N4 Si2 Sn1 (space group P21/m, No. 11) by HSE06@PBE → calculated energy gap 3.63 eV